Relaxed structures from a DFT study of interstitial Li in HfZrO4 (P21)

They can include metastable forms and reference structures, such as a clean host or a free molecule. Learned potentials proposed many of the starting structures, and made any amorphous part.

A periodic cell (Hf16LiO64Zr16, charge +1), relaxed in r2SCAN:
97
Lattice="-0.0046 0 10.5321 10.0993 0 5.2652 -0.0023 10.1551 5.266" pbc="T T T"
O 2.185 0.783 1.885
Zr 1.197 2.586 2.451
Zr 3.865 0.034 2.791
O 2.882 3.266 3.386
O 0.193 1.299 3.847
O 5.227 1.293 3.859
O 0.199 6.357 3.867
O 0.184 3.826 4.061
O 2.852 0.74 4.562
O 7.905 0.74 4.561
O 2.836 5.852 4.622
Hf 3.865 2.529 5.128
Hf 1.166 0.012 5.428
Hf 6.232 0.015 5.43
Hf 1.136 5.089 5.455
O 2.192 3.298 5.973
O 7.25 3.283 5.979
O 2.199 8.386 5.982
O 4.857 1.268 6.466
O 9.906 1.297 6.463
O 4.838 6.359 6.485
O 4.872 3.812 6.695
O 2.154 0.712 7.177
O 7.21 0.722 7.182
O 2.128 5.792 7.2
O 7.197 5.793 7.213
Zr 6.231 2.549 7.745
Zr 1.174 2.55 7.726
Zr 1.179 7.636 7.735
Zr 6.224 7.633 7.75
Zr 3.847 5.083 8.045
Zr 8.923 0.031 8.057
Zr 8.914 5.101 8.079
O 2.885 3.225 8.591
O 7.917 3.278 8.628
O 7.944 8.329 8.608
O 2.885 8.359 8.605
O 0.176 1.279 9.125
O 5.225 1.268 9.113
O 0.147 6.37 9.13
O 5.205 6.357 9.136
O 0.161 3.818 9.317
O 0.187 8.906 9.323
O 5.252 8.913 9.318
O 5.184 3.825 9.384
O 2.841 0.701 9.81
O 7.903 0.757 9.821
O 7.911 5.84 9.84
O 2.774 5.862 9.798
Hf 3.856 2.449 10.337
Hf 3.879 7.673 10.342
Hf 8.927 2.551 10.359
Hf 8.934 7.645 10.356
Hf 1.147 0.011 10.699
Hf 6.239 0.008 10.698
Hf 1.031 5.114 10.67
Hf 6.263 5.082 10.7
Li 3.525 4.968 11.129
O 7.238 3.295 11.234
O 2.24 3.371 11.186
O 2.199 8.367 11.234
O 7.248 8.363 11.234
O 4.867 1.274 11.724
O 9.9 1.282 11.72
O 4.802 6.332 11.717
O 9.878 6.368 11.74
O 9.897 3.823 11.929
O 4.865 8.888 11.915
O 9.915 8.908 11.927
O 4.82 3.841 11.97
O 7.209 0.728 12.449
O 2.195 5.734 12.413
O 7.172 5.793 12.467
Zr 6.207 2.565 12.995
Zr 1.197 7.623 12.991
Zr 6.227 7.64 12.995
Zr 8.915 0.014 13.314
Zr 8.886 5.094 13.326
Zr 3.858 10.146 13.306
Zr 3.876 5.112 13.53
O 7.91 3.258 13.878
O 2.912 8.291 13.87
O 7.926 8.339 13.876
O 5.261 6.381 14.455
O 5.23 3.826 14.645
O 0.205 8.896 14.585
O 5.246 8.909 14.591
O 7.905 5.82 15.117
Hf 8.898 2.536 15.618
Hf 8.907 7.65 15.624
Hf 3.887 7.668 15.664
Hf 6.238 5.092 16.005
O 7.239 8.368 16.506
O 9.876 6.379 17.019
O 9.907 3.833 17.186
O 4.862 8.903 17.2
O 9.92 8.897 17.194

A periodic cell (Hf16LiO64Zr16, charge -1), relaxed in r2SCAN with forces of up to 0.28 eV/Å left:
97
Lattice="-0.0046 0 10.5321 10.0993 0 5.2652 -0.0023 10.1551 5.266" pbc="T T T"
O 2.159 0.707 1.946
Zr 1.14 2.556 2.461
O 2.861 3.233 3.329
O 5.172 1.301 3.829
O 0.172 1.284 3.859
O 0.172 6.353 3.865
O 0.202 3.823 4.068
O 2.863 0.726 4.573
O 2.825 5.839 4.561
Hf 3.846 2.562 5.16
Hf 6.174 0.035 5.426
Hf 1.159 5.098 5.44
O 2.172 3.305 5.976
O 7.265 3.279 6.022
O 2.205 8.354 5.97
O 4.86 6.317 6.435
O 4.841 1.286 6.472
O 9.868 1.28 6.483
O 4.87 3.797 6.697
O 2.154 0.708 7.198
O 7.192 0.702 7.174
O 2.161 5.793 7.194
O 7.195 5.758 7.199
Zr 1.129 2.56 7.741
Zr 6.249 2.556 7.741
Zr 1.177 7.644 7.716
Zr 6.272 7.628 7.696
Zr 3.844 0.005 8.06
Zr 8.909 0.028 8.062
Zr 3.884 5.095 8.053
Zr 8.895 5.093 8.081
Zr 3.869 10.1 8.051
O 2.893 3.244 8.595
O 7.955 3.236 8.649
O 2.898 8.299 8.615
O 7.972 8.267 8.604
O 5.221 1.268 9.113
O 0.213 6.381 9.15
O 5.238 6.351 9.126
O 0.276 1.283 9.229
O 0.215 3.84 9.301
O 5.287 3.802 9.311
O 0.214 8.913 9.298
O 5.261 8.893 9.307
O 7.883 0.735 9.848
O 2.87 5.798 9.846
O 2.887 0.693 9.851
O 7.894 5.776 9.859
Hf 3.881 2.552 10.312
Hf 8.908 7.621 10.347
Hf 8.935 2.544 10.386
Hf 3.896 7.607 10.352
Hf 1.176 0.015 10.718
Hf 1.189 5.081 10.709
Hf 1.2 10.14 10.678
Hf 6.199 5.028 10.762
O 2.141 3.209 11.203
O 2.209 8.335 11.228
O 7.259 8.426 11.205
O 7.253 3.206 11.339
O 4.875 1.29 11.75
O 9.979 1.259 11.682
O 4.88 6.394 11.741
O 9.92 6.384 11.731
O 4.68 3.901 11.824
O 9.876 3.838 11.942
O 4.857 8.91 11.906
O 9.917 8.909 11.923
O 7.139 0.257 12.424
O 7.224 5.856 12.427
O 2.142 5.774 12.458
Li 4.34 2.573 13.027
Zr 1.162 7.625 12.994
Zr 6.246 7.663 12.976
Zr 6.825 2.134 13.151
Zr 8.973 0.058 13.316
Zr 3.885 5.15 13.338
Zr 8.914 5.176 13.363
O 7.966 8.343 13.845
O 2.891 8.297 13.857
O 7.847 3.592 14.106
O 5.253 6.374 14.377
O 0.2 8.9 14.603
O 5.229 8.882 14.555
O 5.095 3.861 14.663
O 7.747 0.921 15.007
O 7.911 5.912 15.117
Hf 8.96 2.585 15.603
Hf 3.875 7.604 15.621
Hf 8.935 7.65 15.636
Hf 6.254 5.046 15.923
Hf 6.17 10.12 15.925
O 7.18 8.237 16.407
O 9.903 6.356 17
O 9.894 3.828 17.188
O 4.822 8.852 17.156
O 9.921 8.889 17.164

A periodic cell (Hf16LiO64Zr16, atomic moments summing to 0.7 μB), relaxed in r2SCAN with forces of up to 0.21 eV/Å left:
97
Lattice="-0.0046 0 10.5321 10.0993 0 5.2652 -0.0023 10.1551 5.266" pbc="T T T"
O 2.163 0.729 1.945
Zr 1.139 2.562 2.476
O 2.848 3.274 3.362
O 5.113 1.287 3.797
O 0.166 1.284 3.866
O 0.182 6.362 3.871
O 0.194 3.827 4.072
O 2.833 0.728 4.574
O 2.848 5.837 4.571
Hf 3.86 2.558 5.144
Hf 1.174 0 5.428
Hf 6.188 0.023 5.425
Hf 1.177 5.089 5.441
O 2.184 3.293 5.977
O 7.263 3.3 5.99
O 2.213 8.39 5.984
O 4.849 1.278 6.451
O 9.878 1.278 6.472
O 4.853 6.334 6.461
O 4.868 3.805 6.681
O 7.213 0.716 7.146
O 2.137 0.718 7.2
O 2.165 5.796 7.195
O 7.196 5.771 7.204
Zr 1.165 2.569 7.746
Zr 6.25 2.558 7.726
Zr 1.168 7.636 7.724
Zr 6.262 7.628 7.711
Zr 3.839 0.002 8.049
Zr 3.836 10.06 8.049
Zr 8.908 0.017 8.066
Zr 3.89 5.108 8.059
Zr 8.899 5.104 8.087
O 7.951 3.243 8.63
O 2.905 3.254 8.589
O 2.898 8.274 8.622
O 7.964 8.287 8.618
O 5.216 1.267 9.092
O 5.248 6.354 9.141
O 0.177 1.306 9.179
O 0.214 6.378 9.151
O 0.258 3.845 9.337
O 5.291 3.807 9.306
O 0.206 8.909 9.313
O 5.251 8.892 9.319
O 2.853 0.73 9.824
O 7.875 0.741 9.826
O 2.883 5.793 9.852
O 7.903 5.782 9.864
Hf 3.894 2.556 10.294
Hf 8.93 2.549 10.371
Hf 3.895 7.604 10.371
Hf 8.918 7.614 10.363
Hf 1.175 0.027 10.711
Hf 1.206 5.086 10.72
Hf 6.212 5.024 10.762
O 2.177 3.219 11.234
O 2.209 8.353 11.234
O 7.264 8.425 11.214
O 7.254 3.205 11.322
O 4.863 1.277 11.72
O 9.911 1.275 11.722
O 9.928 6.375 11.733
O 4.885 6.379 11.753
O 9.907 3.828 11.944
O 4.734 3.862 11.859
O 4.863 8.901 11.915
O 9.917 8.904 11.926
O 7.149 0.339 12.414
O 7.233 5.837 12.442
O 2.17 5.791 12.466
Li 4.166 2.519 12.957
Zr 1.177 7.619 12.994
Zr 6.249 7.651 12.985
Zr 6.686 2.179 13.146
Zr 8.962 0.008 13.324
Zr 3.909 5.142 13.343
Zr 8.937 5.149 13.35
O 2.884 8.315 13.874
O 7.96 8.333 13.857
O 8.002 3.445 13.989
O 5.26 6.372 14.401
O 5.181 3.823 14.627
O 0.19 8.915 14.605
O 5.223 8.883 14.56
O 7.711 0.957 14.946
O 7.917 5.85 15.114
Hf 8.968 2.614 15.649
Hf 3.87 7.615 15.63
Hf 8.931 7.624 15.636
Hf 6.227 5.074 15.946
Hf 6.178 10.125 15.915
O 7.195 8.249 16.425
O 9.911 6.351 17.008
O 9.906 3.829 17.205
O 4.838 8.856 17.165
O 9.914 8.883 17.182

A periodic cell (Hf16LiO64Zr16, charge +1), relaxed in r2SCAN with forces of up to 0.15 eV/Å left:
97
Lattice="-0.0046 0 10.5321 10.0993 0 5.2652 -0.0023 10.1551 5.266" pbc="T T T"
O 2.139 0.65 1.877
Zr 1.184 2.426 2.438
O 2.813 3.343 3.299
O 0.13 1.254 3.835
O 5.195 1.28 3.842
O 0.198 6.31 3.82
O 0.209 3.82 4.105
O 7.86 0.747 4.537
O 2.78 0.813 4.502
O 2.779 5.753 4.513
Hf 3.833 2.565 5.064
Hf 1.143 0.013 5.408
Hf 6.187 0.008 5.408
Hf 1.137 5.076 5.61
O 2.152 8.318 5.939
O 2.19 3.283 6.003
O 7.259 3.306 5.975
O 4.813 1.284 6.428
O 9.882 1.253 6.431
O 4.81 6.341 6.447
O 4.857 3.808 6.646
O 2.125 0.689 7.164
O 7.171 0.707 7.158
O 2.148 5.811 7.223
O 7.164 5.798 7.175
Zr 6.202 2.538 7.714
Zr 6.195 7.636 7.706
Zr 1.142 7.653 7.744
Zr 1.169 2.513 7.755
Zr 8.837 5.068 8.042
Zr 3.861 10.153 8.044
Zr 3.872 5.079 8.064
O 7.927 3.238 8.599
O 2.872 3.252 8.602
O 2.864 8.338 8.604
O 7.912 8.312 8.594
O 0.142 1.246 9.109
O 5.2 1.263 9.098
O 0.165 6.34 9.127
O 5.226 6.35 9.115
O 5.237 3.806 9.313
O 0.167 8.887 9.314
O 5.215 8.894 9.307
O 0.158 3.794 9.355
O 2.81 0.738 9.798
O 7.862 0.744 9.808
O 2.844 5.814 9.819
O 7.899 5.807 9.824
Hf 3.853 2.529 10.338
Hf 8.916 2.544 10.341
Hf 3.847 7.612 10.343
Hf 8.903 7.61 10.341
Hf 1.163 5.061 10.676
Hf 6.222 5.072 10.679
O 2.188 3.254 11.209
O 7.252 3.282 11.223
O 2.181 8.383 11.207
O 7.238 8.361 11.213
O 4.826 1.264 11.708
O 9.878 1.274 11.708
O 4.861 6.358 11.708
O 9.848 6.358 11.76
O 4.871 3.802 11.908
O 4.847 8.89 11.908
O 9.885 8.886 11.908
O 9.905 3.805 11.981
O 7.168 0.689 12.431
O 2.212 5.828 12.397
O 7.17 5.774 12.454
Zr 6.228 2.524 12.975
Zr 6.222 7.64 12.973
Zr 1.146 7.663 12.954
Zr 8.873 -0.001 13.304
Zr 3.98 5.105 13.28
Zr 8.866 10.149 13.306
Zr 3.839 10.153 13.305
Zr 8.869 5.083 13.352
Li 1.47 4.953 13.739
O 7.91 3.235 13.875
O 2.859 8.315 13.859
O 7.92 8.316 13.865
O 5.224 6.361 14.395
O 5.221 3.815 14.568
O 0.162 8.868 14.561
O 5.204 8.88 14.573
O 7.875 5.814 15.103
Hf 8.893 2.522 15.623
Hf 3.823 7.599 15.604
Hf 8.901 7.614 15.622
Hf 1.138 10.127 15.925
Hf 6.186 10.147 15.93
Hf 6.191 5.081 15.96
O 7.215 8.352 16.478
O 9.902 6.338 16.985
O 4.82 8.88 17.169
O 9.873 8.892 17.166
O 9.968 3.815 17.264

A periodic cell (Hf16LiO64Zr16, charge +1), relaxed in r2SCAN with forces of up to 0.23 eV/Å left:
97
Lattice="-0.0046 0 10.5321 10.0993 0 5.2652 -0.0023 10.1551 5.266" pbc="T T T"
O 2.182 0.712 1.905
Zr 1.196 2.547 2.459
O 2.889 3.213 3.322
O 5.236 1.279 3.832
O 0.198 1.274 3.853
O 0.173 6.367 3.867
O 0.193 3.82 4.064
O 2.855 0.683 4.526
O 7.916 0.769 4.539
O 2.795 5.88 4.537
Hf 3.847 2.4 5.079
Hf 1.081 5.119 5.416
Li 3.67 4.899 5.745
O 2.297 3.399 5.936
O 7.267 3.286 5.972
O 2.239 8.377 5.969
O 9.927 1.275 6.442
O 4.841 6.29 6.412
O 4.899 1.262 6.452
O 4.882 3.826 6.789
O 2.218 0.801 7.129
O 7.241 0.723 7.178
O 2.213 5.763 7.166
O 7.226 5.802 7.193
Zr 1.218 2.581 7.727
Zr 1.228 7.622 7.728
Zr 6.262 7.626 7.73
Zr 6.237 2.553 7.755
Zr 8.939 0.005 8.044
Zr 3.883 10.135 8.022
Zr 3.884 0.025 8.051
Zr 8.927 5.093 8.066
Zr 3.895 5.099 8.233
O 7.94 3.269 8.616
O 2.938 8.294 8.602
O 7.951 8.343 8.607
O 2.893 3.268 8.656
O 0.203 1.296 9.104
O 5.24 1.278 9.118
O 0.22 6.356 9.127
O 5.279 6.366 9.156
O 0.195 3.823 9.33
O 0.227 8.89 9.32
O 5.272 8.905 9.324
O 5.244 3.81 9.42
O 2.857 0.749 9.81
O 7.918 0.749 9.818
O 7.92 5.829 9.844
O 2.857 5.851 9.884
Hf 3.875 2.52 10.392
Hf 8.93 2.534 10.35
Hf 8.933 7.644 10.357
Hf 3.908 7.655 10.386
Hf 1.191 0.003 10.694
Hf 6.257 0.002 10.688
Hf 1.166 5.087 10.716
Hf 6.265 5.082 10.739
Hf 1.162 10.153 10.7
Hf 6.266 10.153 10.7
O 2.219 3.307 11.242
O 2.225 8.387 11.248
O 7.272 8.377 11.235
O 7.286 3.285 11.252
O 4.877 1.248 11.717
O 9.926 1.291 11.725
O 4.862 6.345 11.731
O 9.903 6.373 11.747
O 9.949 3.828 11.932
O 4.889 8.892 11.932
O 9.951 8.891 11.927
O 4.914 3.794 12.004
O 7.232 0.724 12.438
O 2.149 5.792 12.469
O 7.227 5.801 12.471
Zr 6.264 2.524 13.004
Zr 1.204 7.628 13.004
Zr 6.244 7.625 13.01
Zr 8.943 0.024 13.319
Zr 3.868 5.072 13.309
Zr 8.94 5.103 13.338
O 7.897 3.311 13.916
O 7.964 8.333 13.871
O 2.904 8.364 13.868
O 5.223 6.362 14.366
O 0.204 8.903 14.59
O 5.27 8.907 14.584
O 5.092 3.87 14.755
O 7.936 5.851 15.096
Hf 8.949 2.546 15.625
Hf 8.958 7.639 15.62
Hf 3.904 7.66 15.601
Hf 6.32 5.059 15.978
O 7.28 8.368 16.497
O 9.911 6.367 17
O 9.92 3.819 17.199
O 4.894 8.859 17.181
O 9.946 8.906 17.196

A periodic cell (Hf16LiO64Zr16, atomic moments summing to 0.8 μB), relaxed in r2SCAN with forces of up to 0.11 eV/Å left:
97
Lattice="-0.0046 0 10.5321 10.0993 0 5.2652 -0.0023 10.1551 5.266" pbc="T T T"
O 2.163 0.743 1.922
Zr 1.188 2.576 2.472
Zr 3.872 0.031 2.795
O 2.871 3.319 3.366
O 0.178 1.291 3.86
O 5.234 1.301 3.864
O 0.224 6.371 3.889
O 0.182 3.814 4.072
O 2.845 0.802 4.533
O 7.902 0.757 4.561
O 2.807 5.911 4.603
Hf 3.887 2.564 5.1
Hf 6.224 0.037 5.445
Hf 1.174 0.059 5.417
Hf 1.168 5.03 5.459
O 2.2 3.277 5.978
O 7.236 3.281 5.965
O 2.251 8.391 5.983
O 4.844 1.286 6.461
O 9.891 1.288 6.472
O 4.86 6.364 6.483
O 4.859 3.822 6.679
O 7.213 0.731 7.192
O 2.144 0.751 7.19
O 2.143 5.777 7.208
O 7.187 5.784 7.21
Zr 1.176 2.566 7.75
Zr 6.257 7.63 7.737
Zr 6.221 2.555 7.751
Zr 1.2 7.635 7.763
Zr 8.925 0.021 8.055
Zr 3.859 5.106 8.079
Zr 8.938 5.113 8.083
O 2.879 3.28 8.624
O 7.926 3.267 8.618
O 2.923 8.346 8.59
O 7.964 8.333 8.601
O 0.182 1.29 9.142
O 5.215 1.278 9.123
O 0.164 6.364 9.122
O 5.239 6.369 9.143
O 0.174 3.827 9.327
O 5.233 3.827 9.344
O 0.228 8.907 9.317
O 5.267 8.92 9.33
O 2.841 0.753 9.829
O 7.902 0.756 9.827
O 2.838 5.871 9.823
O 7.884 5.851 9.839
Hf 3.869 2.545 10.361
Hf 8.906 2.55 10.361
Hf 8.891 7.628 10.37
Hf 3.911 7.65 10.352
Hf 6.239 0.031 10.709
Hf 1.156 0.063 10.714
Hf 1.161 5.086 10.688
Hf 6.207 5.094 10.707
O 2.185 3.268 11.222
O 7.239 3.299 11.237
O 7.258 8.395 11.241
O 2.309 8.517 11.202
O 4.859 1.293 11.734
O 9.897 1.301 11.739
O 4.845 6.374 11.747
O 9.922 6.372 11.72
O 4.852 3.837 11.949
O 9.904 3.822 11.94
O 4.904 8.909 11.945
O 9.947 8.901 11.947
O 2.151 5.757 12.414
O 7.203 5.813 12.444
O 7.22 0.725 12.459
Zr 1.168 7.571 12.744
Zr 6.225 2.571 13.002
Zr 6.243 7.646 13.002
Zr 8.93 0.013 13.336
Zr 8.904 5.103 13.328
Zr 3.819 10.138 13.322
Zr 3.856 5.126 13.351
O 7.928 3.268 13.879
O 2.879 8.296 13.902
O 7.959 8.338 13.867
O 5.232 6.378 14.419
O 5.233 3.845 14.601
O 0.199 8.902 14.639
O 5.278 8.919 14.59
O 7.875 5.83 15.079
Li 1.512 7.566 15.115
Hf 8.911 2.561 15.634
Hf 8.933 7.634 15.613
Hf 3.998 7.663 15.651
Hf 6.236 5.083 15.989
O 7.239 8.357 16.489
O 9.784 6.28 16.987
O 9.879 8.92 17.127
O 9.909 3.802 17.206
O 4.889 8.911 17.199

A periodic cell (Hf16LiO64Zr16, atomic moments summing to 0.7 μB), relaxed in r2SCAN with forces of up to 0.15 eV/Å left:
97
Lattice="-0.0046 0 10.5321 10.0993 0 5.2652 -0.0023 10.1551 5.266" pbc="T T T"
O 2.171 0.738 1.932
Zr 1.202 2.587 2.439
Zr 3.862 0.025 2.818
O 2.906 3.27 3.338
O 0.195 1.306 3.841
O 5.223 1.299 3.894
O 0.196 6.374 3.874
O 0.229 3.857 4.024
O 2.844 0.774 4.577
O 7.913 0.766 4.605
O 2.845 5.855 4.579
Hf 3.849 2.571 5.122
Hf 1.174 0.039 5.459
Hf 6.235 0.033 5.452
Hf 1.175 5.108 5.453
O 2.174 3.312 5.971
O 7.25 3.312 5.966
O 2.236 8.376 5.993
O 4.851 1.312 6.485
O 9.906 1.302 6.485
O 4.868 6.389 6.476
O 4.861 3.848 6.675
O 2.173 0.735 7.2
O 7.206 0.745 7.201
O 2.16 5.805 7.203
O 7.216 5.835 7.183
Zr 6.219 2.579 7.722
Zr 1.209 7.656 7.745
Zr 1.181 2.556 7.759
Zr 6.243 7.661 7.752
Zr 8.924 0.023 8.04
Zr 8.94 5.149 8.037
Zr 3.882 0.039 8.087
Zr 3.877 5.12 8.084
O 2.904 3.29 8.625
O 7.945 3.307 8.569
O 2.914 8.348 8.625
O 7.941 8.329 8.648
O 5.25 1.313 9.148
O 5.25 6.377 9.148
O 0.304 1.245 9.213
O 0.201 6.396 9.154
O 0.17 3.848 9.324
O 5.269 3.843 9.332
O 0.213 8.935 9.341
O 5.258 8.919 9.351
O 7.908 0.785 9.794
O 7.922 5.823 9.836
O 2.857 5.852 9.846
O 2.895 0.752 9.856
Hf 8.948 2.579 10.193
Hf 3.877 2.573 10.35
Hf 3.893 7.647 10.386
Hf 8.931 7.633 10.377
Hf 1.19 0.025 10.719
Hf 6.255 0.074 10.74
Hf 1.168 5.109 10.695
Hf 6.247 5.103 10.712
O 2.196 3.304 11.22
O 7.283 3.276 11.249
O 2.222 8.393 11.246
O 7.27 8.4 11.259
O 9.885 1.326 11.709
O 4.867 6.387 11.75
O 4.847 1.32 11.762
O 9.915 6.377 11.754
O 9.85 3.822 11.942
O 4.843 3.867 11.921
O 9.943 8.907 11.945
O 4.884 8.924 11.954
O 7.219 5.842 12.449
O 7.258 0.869 12.476
O 2.148 5.811 12.458
Li 8.574 2.464 12.577
Zr 6.09 2.602 13.037
Zr 1.202 7.658 13.016
Zr 6.241 7.666 13.018
Zr 3.849 5.141 13.35
Zr 8.953 0.007 13.386
Zr 8.916 5.18 13.362
O 7.835 3.371 13.912
O 2.922 8.343 13.886
O 7.966 8.346 13.885
O 5.238 6.383 14.407
O 5.196 3.857 14.622
O 0.217 8.882 14.629
O 5.279 8.936 14.626
O 7.898 5.896 15.114
Hf 8.921 2.541 15.607
Hf 3.903 7.662 15.645
Hf 8.943 7.685 15.651
Hf 6.233 5.105 15.972
O 7.292 8.461 16.54
O 9.91 6.391 17.002
O 9.916 3.848 17.185
O 4.893 8.938 17.219
O 9.955 8.919 17.21

A periodic cell (Hf16LiO64Zr16, charge -1), relaxed in r2SCAN with forces of up to 0.13 eV/Å left:
97
Lattice="-0.0046 0 10.5321 10.0993 0 5.2652 -0.0023 10.1551 5.266" pbc="T T T"
O 2.171 0.738 1.919
Zr 1.183 2.586 2.443
Zr 3.876 0.026 2.788
O 2.9 3.253 3.33
O 0.206 1.317 3.866
O 5.247 1.286 3.857
O 0.21 6.382 3.924
O 0.228 3.837 4.065
O 7.906 0.737 4.558
O 2.866 0.756 4.562
O 2.832 5.839 4.563
Hf 3.881 2.552 5.081
Hf 1.197 0.025 5.437
Hf 6.236 0.02 5.442
Hf 1.166 5.114 5.473
O 2.225 3.31 5.948
O 7.295 3.419 5.924
O 2.19 8.386 5.976
O 4.876 1.307 6.458
O 9.934 1.317 6.457
O 4.807 6.403 6.483
O 4.858 3.852 6.632
O 2.193 0.709 7.173
O 7.242 0.805 7.162
O 2.151 5.8 7.208
O 7.186 5.778 7.194
Zr 1.207 2.556 7.691
Zr 6.265 2.62 7.697
Zr 1.163 7.642 7.749
Zr 6.246 7.631 7.74
Zr 3.901 0.032 8.06
Zr 8.932 0.086 8.056
Zr 3.857 5.098 8.1
Zr 8.938 5.118 8.221
O 2.98 3.23 8.572
O 7.966 3.273 8.636
O 2.896 8.348 8.606
O 7.952 8.322 8.627
O 0.2 1.238 9.111
O 5.271 1.3 9.112
O 5.241 6.372 9.149
O 0.437 3.703 9.235
O 0.178 6.4 9.177
O 5.284 3.841 9.319
O 0.208 8.941 9.32
O 5.251 8.909 9.34
O 2.876 0.747 9.833
O 7.923 0.762 9.839
O 2.838 5.85 9.827
O 7.891 5.87 9.877
Hf 3.89 2.562 10.341
Hf 8.944 2.563 10.39
Hf 3.879 7.636 10.358
Hf 8.948 7.66 10.412
Hf 1.181 0.031 10.692
Hf 6.229 0.036 10.699
Hf 1.122 5.079 10.663
Hf 6.215 5.101 10.734
O 2.229 3.305 11.235
O 7.244 3.296 11.222
O 2.207 8.379 11.232
O 7.259 8.391 11.259
O 4.862 1.299 11.725
O 9.917 1.277 11.732
O 4.83 6.371 11.738
O 9.921 6.4 11.762
O 4.861 3.837 11.917
O 9.912 3.83 11.888
O 9.918 8.936 11.942
O 4.891 8.903 11.956
O 7.213 0.735 12.449
O 2.094 5.802 12.445
O 7.19 5.789 12.485
Zr 6.231 2.565 12.986
Zr 1.168 7.635 12.991
Zr 6.271 7.601 13.03
Zr 8.905 0.013 13.337
Zr 3.813 5.101 13.298
Zr 8.926 5.016 13.463
O 7.974 3.193 13.835
O 2.866 8.358 13.874
O 7.938 8.435 13.88
O 5.133 6.377 14.378
O 5.234 3.837 14.568
O 0.192 8.898 14.607
O 5.243 8.905 14.616
O 7.709 6.035 15.087
Hf 8.98 2.574 15.553
Hf 3.84 7.661 15.618
Hf 8.915 7.722 15.612
Hf 6.063 5.145 15.941
Li 8.55 5.016 16.332
O 7.265 8.43 16.535
O 9.781 6.352 17.011
O 9.885 3.867 17.191
O 4.872 8.915 17.205
O 9.927 8.904 17.192

A periodic cell (Hf16LiO64Zr16, charge -1), relaxed in r2SCAN with forces of up to 0.34 eV/Å left:
97
Lattice="-0.0046 0 10.5321 10.0993 0 5.2652 -0.0023 10.1551 5.266" pbc="T T T"
O 2.167 0.692 1.916
Zr 1.229 2.544 2.457
Zr 3.921 0.005 2.778
O 2.89 3.241 3.333
O 0.167 1.287 3.804
O 5.268 1.259 3.886
O 0.223 6.368 3.87
O 0.197 3.819 4.095
O 2.87 0.748 4.526
O 2.857 5.803 4.546
O 7.905 0.582 4.579
Hf 3.876 2.539 5.098
Hf 1.176 5.096 5.427
O 2.225 8.334 5.944
O 7.307 3.157 5.971
O 2.2 3.297 5.96
O 9.872 1.341 6.412
O 4.91 6.297 6.405
O 4.851 1.266 6.487
O 4.883 3.79 6.664
Li 8.644 2.525 7.112
O 2.193 0.702 7.159
O 7.248 0.766 7.212
O 7.23 5.716 7.159
O 2.179 5.796 7.176
Zr 1.156 2.553 7.702
Zr 1.223 7.647 7.702
Zr 6.264 7.58 7.683
Zr 6.141 2.55 7.753
Zr 3.876 5.074 8.037
Zr 8.953 5.151 8.081
O 2.907 3.229 8.596
O 7.934 3.243 8.604
O 7.962 8.238 8.572
O 2.923 8.32 8.594
O 5.242 1.253 9.133
O 5.246 6.326 9.103
O 0.236 6.381 9.14
O 0.352 1.215 9.157
O 0.166 3.819 9.265
O 5.256 3.8 9.332
O 0.242 8.912 9.289
O 5.266 8.875 9.323
O 2.898 0.708 9.846
O 2.862 5.797 9.821
O 7.922 5.807 9.839
O 7.923 0.72 9.852
Hf 3.894 7.598 10.338
Hf 8.926 7.652 10.329
Hf 3.887 2.533 10.367
Hf 8.951 2.543 10.367
Hf 1.17 0.02 10.697
Hf 1.172 5.072 10.714
Hf 6.236 5.067 10.712
Hf 6.208 10.139 10.718
Hf 1.216 10.153 10.669
O 2.211 3.281 11.21
O 7.28 3.261 11.246
O 2.233 8.36 11.213
O 7.268 8.378 11.242
O 4.842 1.258 11.735
O 9.988 1.284 11.655
O 4.877 6.347 11.706
O 9.929 6.398 11.721
O 4.906 3.799 11.926
O 9.884 3.853 11.934
O 4.878 8.882 11.927
O 9.944 8.917 11.91
O 7.112 0.563 12.433
O 2.179 5.799 12.431
O 7.246 5.859 12.401
Zr 6.378 2.443 12.991
Zr 1.194 7.647 12.986
Zr 6.24 7.622 12.992
Zr 8.924 0.083 13.295
Zr 3.894 5.055 13.311
Zr 8.936 5.203 13.333
Zr 3.849 10.143 13.339
Zr 8.925 10.122 13.319
O 2.911 8.305 13.859
O 7.97 8.338 13.859
O 7.629 3.723 14.077
O 5.26 6.309 14.341
O 5.152 3.796 14.631
O 0.201 8.892 14.576
O 5.257 8.851 14.581
O 7.941 5.968 15.114
Hf 8.84 2.414 15.166
Hf 3.901 7.564 15.621
Hf 8.973 7.678 15.637
Hf 6.356 4.968 15.863
Hf 6.218 10.122 15.946
O 7.263 8.343 16.474
O 9.921 6.387 17.001
O 4.863 8.846 17.18
O 9.957 8.923 17.157
O 9.988 3.882 17.304
